First-principles data

compound	symmetry	system	method	result
Ba<sub>2</sub>Pd<sub>3</sub>AuSn<sub>4</sub>	P-4m2	-	GGA-PBEsol	mean density of states in a window of roughly ±0.4 eV centred on E<sub>F</sub> 0.532 states/eV per atom
Ti3InN	C2/m	Si substituting for In, 1 in 6	GGA-PBEsol	mean density of states in a window of roughly ±0.4 eV centred on E<sub>F</sub> 0.640 states/eV per atom
L12 Ni<sub>3</sub>Ge	Pm-3m	Nb<sub>Ni</sub> center, 1 in 24	r2SCAN+rVV10	mean density of states in a window of roughly ±0.4 eV centred on E<sub>F</sub> 0.655 states/eV per atom
Ga<sub>8</sub>As<sub>3</sub>Sb<sub>5</sub>	P1	Bi<sub>Sb</sub> center (site 5 of 5), 1 in 10	r²SCAN	mean density of states in a window of roughly ±0.4 eV centred on E<sub>F</sub> 0.038 states/eV per atom
InAl<sub>5</sub>N<sub>3</sub>P<sub>3</sub>	P3m1	Ge<sub>P</sub> center (next to 3 Al and 1 In), 1 in 12	r2SCAN+SOC	mean density of states in a window of roughly ±0.4 eV centred on E<sub>F</sub> 0.080 states/eV per atom
Cu<sub>3</sub>AsS<sub>4</sub>	P-43m	-	WC	mean density of states in a window of roughly ±0.4 eV centred on E<sub>F</sub> 0.399 states/eV per atom
Ta<sub>3</sub>NbCo<sub>8</sub>	P-4m2	-	r²SCAN	mean density of states in a window of roughly ±0.4 eV centred on E<sub>F</sub> 1.002 states/eV per atom; degree of spin polarisation around E<sub>F</sub> 3.62 %; highest spin magnetic moment among all atomic sites 1.528 Bohr magnetons
BaSrCa2Pt	P4/mmm	neutral B interstitial, 30-atom cell	r2SCAN+rVV10	mean density of states in a window of roughly ±0.4 eV centred on E<sub>F</sub> 0.768 states/eV per atom
Ca<sub>2</sub>ScAg<sub>4</sub>Ge<sub>3</sub>	P-4m2	-	HISS	mean density of states in a window of roughly ±0.4 eV centred on E<sub>F</sub> 0.324 states/eV per atom
RuRhNiAl<sub>3</sub>	P4mm	Cd<sub>Al</sub> center (next to 6 Al, 4 Ni and 4 Ru), 1 in 12	r²SCAN	mean density of states in a window of roughly ±0.4 eV centred on E<sub>F</sub> 0.335 states/eV per atom
TiPd<sub>2</sub>	I4/mmm	-	optB88-vdW	mean density of states in a window of roughly ±0.4 eV centred on E<sub>F</sub> 0.640 states/eV per atom
CsF2	I4/mmm	-	r²SCAN	mean density of states in a window of roughly ±0.4 eV centred on E<sub>F</sub> 0.578 states/eV per atom; shear modulus (VRH average) 13.73 GPa; isotropic Young's modulus in the Voigt–Reuss–Hill (VRH) scheme 34.13 GPa; elastic tensor component C<sub>11</sub> 33.25 GPa; elastic tensor component C<sub>12</sub> 18.94 GPa; elastic tensor component C<sub>13</sub> 1.97 GPa
MnSn<sub>2</sub>SbO<sub>8</sub>	Cmmm	-	rMGGAC	mean density of states in a window of roughly ±0.4 eV centred on E<sub>F</sub> 0.064 states/eV per atom; degree of spin polarisation around E<sub>F</sub> 100 %; highest spin magnetic moment among all atomic sites 3.763 Bohr magnetons
Y<sub>3</sub>Ir<sub>2</sub>Pd	C2/m	-	r²SCAN	mean density of states in a window of roughly ±0.4 eV centred on E<sub>F</sub> 0.420 states/eV per atom
Ag<sub>2</sub>Cu	P4/mmm	neutral Ag<sub>Cu</sub> center, 24-atom cell	GGA-PBEsol	mean density of states in a window of roughly ±0.4 eV centred on E<sub>F</sub> 0.271 states/eV per atom
HfNb<sub>2</sub>Sb	Cmcm	-	GGA-PBEsol	mean density of states in a window of roughly ±0.4 eV centred on E<sub>F</sub> 0.718 states/eV per atom; shear modulus (VRH average) 44.66 GPa; isotropic Young's modulus in the Voigt–Reuss–Hill (VRH) scheme 122.2 GPa; polycrystalline Poisson's ratio ν (Hill average) 0.367